DFT results

| Crystal | Case | Functional | Remark | Result |
|---|---|---|---|---|
| amorphous In-Zn oxide (In:Zn = 1:2) | O atom (bonded to 4 In; 3.11 Å from the defect) at interstitial H (charge -1; as a hydroxyl; nearest metals In at 2.6 Å, Zn at 2.7 Å, In at 2.8 Å, Zn at 2.8 Å and Zn at 2.9 Å) | LAK on r²SCAN geometries | such values missed their lab check; a learned potential made the glass; metals trap two of the electrons, and in HSE06 such forms are almost never as stable as charge +1; includes a lasting rearrangement of the glass | quadrupole coupling C_Q of ¹⁷O -1.90 MHz |
| amorphous In-Zn oxide (In:Zn = 1:1) | O atom (bonded to 3 In and 1 Zn; 3.92 Å from the defect) at an O vacancy holding one H (charge +1; as H on metal; the missing O was bonded to 1 In and 3 Zn; nearest metals Zn at 1.9 Å, Zn at 2.0 Å, Zn at 2.2 Å, In at 2.4 Å and Zn at 3.0 Å) | HSE06 on r²SCAN geometries | such values missed their lab check; a learned potential made the glass | quadrupole coupling C_Q of ¹⁷O 2.20 MHz |
| low-density amorphous InGaZnO4 (5.24 g/cm³) | O atom (bonded to 1 In and 2 Ga; 3.07 Å from the defect) at interstitial H (charge -1; as H on metal; nearest metals In at 1.8 Å, In at 1.9 Å, Zn at 2.6 Å, Ga at 2.8 Å and In at 3.4 Å) | HSE06 on r²SCAN geometries | such values missed their lab check; a learned potential made the glass; usually not the lowest form at this charge; includes a lasting rearrangement of the glass; the sign means little, as η is near 1 | quadrupole coupling C_Q of ¹⁷O -5.12 MHz |
| amorphous oxide with a metal composition of In:Ga:Zn = 2:1:2 | O atom (bonded to 1 In, 1 Ga and 1 Zn; 3.11 Å from the defect) at an O vacancy holding two H (charge 0; as two H on metals; the missing O was bonded to 2 In, 1 Ga and 1 Zn; nearest metals Zn at 1.9 Å, In at 2.2 Å, Ga at 2.3 Å, In at 2.6 Å and Zn at 3.1 Å) | LAK on r²SCAN geometries | such values missed their lab check; a learned potential made the glass; includes a lasting rearrangement of the glass | quadrupole coupling C_Q of ¹⁷O 4.21 MHz |
| amorphous oxide with a metal composition of In:Ga:Zn = 3:2:1 | O atom (bonded to 2 In, 1 Ga and 1 Zn; 3.24 Å from the defect) at an O vacancy holding one H (charge -1; as H on metal; the missing O was bonded to 3 In and 1 Ga; nearest metals Ga at 2.0 Å, In at 2.3 Å, In at 2.3 Å, In at 2.8 Å and Zn at 3.5 Å) | r2SCAN | such values missed their lab check; a learned potential made the glass; it may ionize in a larger cell; metals trap two of the electrons, and in HSE06 such forms are almost never as stable as charge +1; includes a lasting rearrangement of the glass | quadrupole coupling C_Q of ¹⁷O -3.89 MHz; field-gradient asymmetry η 0.11 |
| amorphous oxide with a metal composition of In:Ga:Zn = 1:3:2 | O atom (bonded to 1 In and 2 Ga at 1.82 to 2.36 Å), defect-free, melt-quenched sample 4 | LAK on r²SCAN geometries | such values missed their lab check; a learned potential made the glass; the sign means little, as η is near 1 | quadrupole coupling C_Q of ¹⁷O -4.41 MHz |
| amorphous oxide with a metal composition of In:Ga:Zn = 2:2:1 | O atom (bonded to 1 In and 2 Ga at 1.80 to 2.17 Å) (the higher in coupling of 2 such), defect-free, melt-quenched sample 3 | r²SCAN with semicore states | such values missed their lab check; a learned potential made the glass | quadrupole coupling C_Q of ¹⁷O 5.06 MHz |
| amorphous oxide with a metal composition of In:Ga:Zn = 1:1:4 | O atom (bonded to 1 In and 3 Zn at 1.94 to 2.13 Å), defect-free, melt-quenched sample 4 | r²SCAN with semicore states | such values missed their lab check; a learned potential made the glass | quadrupole coupling C_Q of ¹⁷O -3.25 MHz |
| amorphous In-Zn oxide (In:Zn = 5:1) | O atom (bonded to 3 In and 1 Zn; 3.33 Å from the defect) at interstitial H (charge +1; as a hydroxyl; nearest metals In at 2.6 Å, In at 2.7 Å, In at 2.7 Å, In at 2.8 Å and In at 3.0 Å) | r2SCAN | such values missed their lab check; a learned potential made the glass | quadrupole coupling C_Q of ¹⁷O 3.67 MHz; field-gradient asymmetry η 0.45 |
| amorphous oxide with a metal composition of In:Ga:Zn = 3:1:2 | O atom (bonded to 1 In and 3 Zn; 3.78 Å from the defect) at an O vacancy (charge 0; the missing O was bonded to 2 In and 1 Ga; nearest metals In at 1.7 Å, In at 2.3 Å, Ga at 2.4 Å, Ga at 3.1 Å and Zn at 3.5 Å) | r2SCAN | such values missed their lab check; a learned potential made the glass; it may ionize in a larger cell | quadrupole coupling C_Q of ¹⁷O 3.03 MHz; field-gradient asymmetry η 0.42 |
| amorphous oxide with a metal composition of In:Ga:Zn = 5:1:6 | O atom (bonded to 1 In and 3 Zn; 2.66 Å from the defect) at an O vacancy (charge 0; the missing O was bonded to 1 In and 3 Zn; nearest metals In at 1.5 Å, Zn at 1.5 Å, Zn at 2.4 Å, Zn at 2.9 Å and In at 3.5 Å) | LAK on r²SCAN geometries | such values missed their lab check; a learned potential made the glass; it may ionize in a larger cell | quadrupole coupling C_Q of ¹⁷O 3.18 MHz |
| amorphous oxide with a metal composition of In:Ga:Zn = 10:1:1 | O atom (bonded to 4 In; 2.60 Å from the defect) at interstitial H (charge -1; as H on metal; nearest metals In at 1.8 Å, In at 1.8 Å, In at 3.2 Å, In at 3.3 Å and In at 3.5 Å) | LAK on r²SCAN geometries | such values missed their lab check; a learned potential made the glass; usually not the lowest form at this charge; includes a lasting rearrangement of the glass | quadrupole coupling C_Q of ¹⁷O 2.50 MHz |
| amorphous In-Ga-Zn oxide (In:Ga:Zn = 3:1:1) | O atom (bonded to 3 In and 1 Zn; 3.48 Å from the defect) at an O vacancy (charge +2; the missing O was bonded to 2 In and 2 Zn; nearest metals In at 2.2 Å, In at 2.3 Å, Zn at 2.4 Å, Zn at 2.8 Å and Zn at 3.0 Å) | HSE06 on r²SCAN geometries | such values missed their lab check; a learned potential made the glass; the sign means little, as η is near 1 | quadrupole coupling C_Q of ¹⁷O 1.48 MHz |
| In-Ga-O in the amorphous phase (In:Ga at. ratio 1:1) | O atom (bonded to 1 In and 2 Ga; 3.16 Å from the defect) at an O vacancy (charge +2; the missing O was bonded to 1 In and 2 Ga; nearest metals Ga at 1.9 Å, In at 2.5 Å, Ga at 2.7 Å, In at 3.4 Å and Ga at 3.5 Å) | LAK on r²SCAN geometries | such values missed their lab check; a learned potential made the glass; includes a lasting rearrangement of the glass | quadrupole coupling C_Q of ¹⁷O 3.94 MHz |
| amorphous In-Ga-Zn oxide (In:Ga:Zn = 1:1:2) | O atom (bonded to 1 In, 1 Ga and 1 Zn at 1.82 to 2.03 Å), defect-free, quenched sample 2 | HSE06 on r²SCAN geometries | such values missed their lab check; a learned potential made the glass | quadrupole coupling C_Q of ¹⁷O 4.89 MHz |
| In-Zn-O in the amorphous phase (In:Zn at. ratio 1:5) | O atom (bonded to 1 In and 3 Zn at 1.95 to 2.22 Å), defect-free, melt-quenched sample 2 | r²SCAN with semicore states | such values missed their lab check; a learned potential made the glass | quadrupole coupling C_Q of ¹⁷O 2.13 MHz |
| amorphous oxide with a metal composition of In:Ga:Zn = 1:3:6 | O atom (bonded to 1 In and 3 Zn at 1.93 to 2.19 Å), defect-free, melt-quenched sample 4 | HSE06 on r²SCAN geometries | such values missed their lab check; a learned potential made the glass | quadrupole coupling C_Q of ¹⁷O -1.92 MHz |
| amorphous oxide with a metal composition of In:Ga:Zn = 2:3:1 | O atom (bonded to 1 In and 2 Ga at 1.79 to 2.14 Å), defect-free, melt-quenched sample 2 | r2SCAN | such values missed their lab check; a learned potential made the glass | quadrupole coupling C_Q of ¹⁷O 5.55 MHz; field-gradient asymmetry η 0.05 |
| amorphous In-Ga-Zn oxide (In:Ga:Zn = 5:1:3) | O atom (bonded to 3 In and 1 Zn; 2.55 Å from the defect) at an O vacancy holding two H (charge +2; as one H on metal and a hydroxyl; the missing O was bonded to 3 In and 1 Zn; nearest metals In at 2.0 Å, In at 2.5 Å, In at 2.6 Å, Zn at 2.6 Å and In at 3.6 Å) | HSE06 on r²SCAN geometries | such values missed their lab check; a learned potential made the glass | quadrupole coupling C_Q of ¹⁷O 1.46 MHz |
| In-Ga-O in the amorphous phase (In:Ga at. ratio 1:5) | O atom (bonded to 1 In and 2 Ga; to 1 In and 3 Ga without the defect; 2.72 Å from the defect) at an O vacancy (charge +2; the missing O was bonded to 2 In and 2 Ga; nearest metals Ga at 2.0 Å, In at 2.4 Å, In at 3.0 Å, Ga at 3.1 Å and In at 3.3 Å) | r2SCAN | such values missed their lab check; a learned potential made the glass; includes a lasting rearrangement of the glass | quadrupole coupling C_Q of ¹⁷O -4.47 MHz; field-gradient asymmetry η 0.75 |
| amorphous Ga2O3 | O atom (bonded to 3 Ga; 3.45 Å from the defect) at interstitial H (charge -1; as a hydroxyl; nearest metals Ga at 2.5 Å, Ga at 2.6 Å, Ga at 2.6 Å, Ga at 2.7 Å and Ga at 3.0 Å) | HSE06 on r²SCAN geometries | such values missed their lab check; a learned potential made the glass; metals trap two of the electrons, and in HSE06 such forms are almost never as stable as charge +1 | quadrupole coupling C_Q of ¹⁷O 6.29 MHz |
| amorphous oxide with a metal composition of In:Ga:Zn = 2:1:3 | O atom (bonded to 2 In and 1 Zn at 1.97 to 2.10 Å), defect-free, melt-quenched sample 2 | r2SCAN | such values missed their lab check; a learned potential made the glass | quadrupole coupling C_Q of ¹⁷O -4.41 MHz; field-gradient asymmetry η 0.81 |
| amorphous oxide with a metal composition of In:Ga:Zn = 1:2:1 | O atom (bonded to 1 In and 3 Ga at 1.84 to 2.52 Å), defect-free, melt-quenched sample 2 | HSE06 on r²SCAN geometries | such values missed their lab check; a learned potential made the glass | quadrupole coupling C_Q of ¹⁷O 4.14 MHz |
| amorphous In-Ga-Zn oxide (In:Ga:Zn = 4:2:3) | O atom (bonded to 1 In and 3 Zn; 3.61 Å from the defect) at an O vacancy (charge 0; the missing O was bonded to 1 In, 1 Ga and 1 Zn; nearest metals Ga at 1.6 Å, Zn at 1.7 Å, In at 2.3 Å, In at 3.0 Å and Zn at 3.1 Å) | LAK on r²SCAN geometries | such values missed their lab check; a learned potential made the glass | quadrupole coupling C_Q of ¹⁷O 2.38 MHz |